First-principles data

formula, symmetry, case, method, remark, result
Lu3BC3, Cmcm, "r2SCAN structure, axes a < b < c", HSE06 + Boltzmann transport with a constant mean free path, the same calculation in r2SCAN missed its lab check, "ordinary low-field Hall coefficient RH for B ∥ a at 295 K (negative for electrons) -45.1 ×10⁻¹⁰ m³/C; ordinary low-field Hall coefficient RH for B ∥ b at 295 K (negative for electrons) -41.0 ×10⁻¹⁰ m³/C; low-field ordinary RH (295 K, H ∥ c) 59.9 ×10⁻¹⁰ m³/C; ordinary Hall coefficient R0 in the weak-field limit at 295 K, averaged over directions (negative for electron-like carriers) -8.75 ×10⁻¹⁰ m³/C"
polar orthorhombic HfO₂, "Pca2₁, no. 29", "S–vacancy defect pair (SO–VO), most stable configuration on the diffusion path", hybrid DFT (HSE06), a rival form or path lies close; not checked against measurements, "algebraically smallest eigenvalue of Pij, the elastic dipole tensor, in the +2 charge state with EF at the valence-band edge (positive if the crystal expands) 10.5 eV; intermediate principal double-force moment of the defect (elastic dipole, positive = expansive), charge +2, Fermi level at the top of the valence band 19.6 eV; most positive principal value of the elastic dipole tensor for charge state +2, Fermi level pinned at the VBM (positive for an expansive defect) 24.5 eV"
gas-phase dissociative ionization e⁻ + SbH2Et → SbHEt⁺ + H + 2 e⁻, -, -, B2GP-PLYP-D3(BJ)//ωB97X-D3(BJ), not checked against measurements, minimum energy thermochemically required for the reaction at 0 K 10.45 eV
the gas-phase dissociative electron attachment e⁻ + SiMe2(OSiH3) → SiMe2 + SiH3O⁻, -, -, CCSD(T)//ωB97X-D3(BJ), not checked against measurements, minimum energy thermochemically required for the reaction at 0 K 1.32 eV
amorphous In2O3, -, "In atom (neighbours O at 2.07, 2.07, 2.15, 2.15 and 2.29 Å; nearest metal In at 3.24 Å; 2.43 Å from the defect) at an O vacancy (charge +2; the missing O was bonded to 3 In; nearest metals In at 2.4 Å, In at 2.6 Å, In at 2.8 Å, In at 3.8 Å and In at 3.9 Å)", LAK ΔSCF on r2SCAN geometries, "not checked against measurements; a learned potential made the glass; without the cell's charged background, about 0.2 eV higher per unit of positive charge", In 3d binding energy relative to the average for indium in the defect-free film 0.29 eV
bare Cu(111) surface, -, "reaction [C2H3O2]* + Ta(NMe2)5 → NMe2* + [C2H3O2]Ta(NMe2)4* (Ta(NMe2)5 = pentakis(dimethylamido)tantalum) at a full inhibitor layer of acetic acid (bound by AcOH → C2H3O2* + ½ H2; 6.7 per nm²), less one molecule per cell,, cell footprint 1.48 nm²", r2SCAN+rVV10, "not checked against measurements; a product has no bond to the surface, and might desorb; a surface atom is drawn up, over an unknown barrier", "reaction energy before product desorption, relative to the separated reactants -0.50 eV"
"fragmentation of surface-bound CHNH₂ into surface-bound NH₂ and CH on the Si-terminated (021) plane of C49-type TiSi₂ (a shortest, b longest)", -, -, rev-vdW-DF2, not checked against measurements, ΔrE for separately adsorbed species -1.59 eV
the gas-phase reaction Sr(Me-amd)2 + H2O → Sr(OH)(Me-amd) + HMe-amd, -, "Me-amd: N,N'-dimethylacetamidinato", ωB97M-V//PBE0-D3(BJ), not checked against measurements; the saddle lies below the separated products; the reactants first form a complex; the barrier from the reactants' complex may be much higher, "enthalpy of activation at 298 K (one step, relative to separated reactants) -68.5 kJ/mol; single-step Gibbs energy of the transition state relative to separated reactants at 298 K and 1 bar -25 kJ/mol; single-step Gibbs energy of the transition state relative to separated reactants at 500 K and 1 bar 5 kJ/mol; single-step Gibbs energy of the transition state relative to separated reactants at 700 K and 1 bar 35 kJ/mol"
Ba interstitial in carbon-doped oxide (SiCOH) with CH3:Si = 2:3, -, "defect charge +2, EF at mid-gap, mean over cells (lowest-energy site in each)", HSE06 on r2SCAN geometries, not checked against measurements; the glass is a bond-switching model, E_sol vs. isolated Ba atom -3.86 eV
amorphous oxide of In and Ga in the atomic ratio 1:5, -, "Ga atom (neighbours O at 1.82, 1.83, 1.88 and 2.01 Å; nearest metal In at 2.85 Å; 3.61 Å from the defect) at an O vacancy holding one H (charge 0; as H on metal; the missing O was bonded to 3 Ga; nearest metals Ga at 1.7 Å, Ga at 1.9 Å, Ga at 2.2 Å, In at 3.1 Å and Ga at 3.4 Å)", DFT (r2SCAN), a learned potential made the glass; this form is never the stable one in HSE06, local s spin magnetization inside the PAW sphere 0.009 electrons; p component of the local spin magnetization in the PAW sphere 0.006 electrons; d-orbital spin population in the atom's PAW sphere 0.005 electrons
polar orthorhombic (Pca21) HfO2 with Sc on 6.25% of the cation sites and compensating vacancies on 1.56% of the O sites, -, "(111) film at 0% biaxial strain, one quasi-random Hf30Sc2O63 cell, single domain, axis 1 the long one and 3 along the polarization as counted from fluorite", r2SCAN+rVV10, not checked against measurements, piezoelectric stress constant e33 -1.18 C/m²; piezoelectric stress constant e31 -1.35 C/m²; piezoelectric stress constant e32 -1.33 C/m²; piezoelectric stress constant e15 -0.19 C/m²; piezoelectric stress constant e24 0.62 C/m²
gas-phase reaction SeF2 → SeF + F, -, -, a collision-limit estimate on r2SCAN-D4//PBE0-D3(BJ), not checked against measurements, "log10(k∞,max/s⁻¹) at 200 °C -22.3; log10(k∞,max/s⁻¹) at 300 °C -15.6; log10(k∞,max/s⁻¹) at 400 °C -10.8"
"amorphous WO₃ slab with a surface OH density of 4.1 per nm², modeling the native oxide on tungsten", -, "reaction MoCl5 → MoCl4* + Cl* at a full inhibitor layer of (dimethylamino)trimethylsilane (bound by SiMe3(NMe2) + H* → SiC3H9* + C2H7N; 2.7 per nm²), 1.46 nm² supercell, gas pressure 10 Pa", transition-state theory on rev-vdW-DF2//r2SCAN+rVV10, "not checked against measurements; a higher saddle may lie on the way; a surface atom is drawn up, over an unknown barrier; an unconfirmed saddle; one patch of a glass that a learned potential made; the product can fall back, so it assumes a further step that takes 1 s; with estimated vibrations", "log10 of the net turnover frequency in s⁻¹ at 250 °C, neglecting competing reactions -12.7; log10 of the net turnover frequency in s⁻¹ at 400 °C, neglecting competing reactions -12.9; log10 of the net turnover frequency in s⁻¹ at 550 °C, neglecting competing reactions -13.0"
amorphous SiO₂ with 4.1 OH per 100 Å² of surface, -, "reaction [C2F3O2]* + Hf(NMe2)4 → NMe2* + [C2F3O2]Hf(NMe2)3 (Hf(NMe2)4 = tetrakis(dimethylamido)hafnium) at a full inhibitor layer of CF3COOH (bound by CF3COOH + OH* → C2O2F3* + H2O; 3.4 per nm²), 1.45 nm² supercell, gas pressure 10 Pa", transition-state theory on r2SCAN+rVV10, "not checked against measurements; a higher saddle may lie on the way; from a constrained structure, not a true saddle; one patch of a glass that a learned potential made; the by-product is still bonded; the separated products may be too high; the slab has a lower form; with estimated vibrations", "log10 of the net turnover frequency in s⁻¹ at 150 °C, neglecting competing reactions 1.4; log10 of the net turnover frequency in s⁻¹ at 250 °C, neglecting competing reactions 0.1; log10 of the net turnover frequency in s⁻¹ at 350 °C, neglecting competing reactions -0.8"
one B atom on free-standing monolayer h-BN with a single N vacancy, -, "the relaxed defect's two sides differ, and one is called the upper", RPBE-D3(0) on r2SCAN+rVV10 geometries, barely checked against measurements, "E_bind at the global-minimum site (free-atom reference, bound states positive) 6.42 eV; energy relative to an adatom on the pristine sheet (at its deepest site) -5.85 eV"
amorphous Ga-Zn oxide (Ga:Zn = 1:2), -, "O atom (neighbours Ga at 1.84 Å (which has 3 O), Zn at 1.88 Å (4 O), Zn at 1.88 Å (4 O); 3.22 Å from the defect) at an O vacancy holding one H (charge 0; as H on metal; the missing O was bonded to 3 Ga; nearest metals Ga at 1.7 Å, Ga at 1.9 Å, Ga at 2.1 Å, Zn at 2.6 Å and Zn at 3.4 Å)", HSE06 on r2SCAN geometries, not checked against measurements; a learned potential made the glass; it may ionize in a larger cell; this form is never the stable one in HSE06, ¹⁷O isotropic hyperfine coupling constant -49.1 MHz; principal ¹⁷O hyperfine coupling constant of smallest magnitude -37.5 MHz; ¹⁷O hyperfine principal value (intermediate in magnitude) -37.7 MHz; largest-magnitude principal value of the ¹⁷O hyperfine tensor -72.2 MHz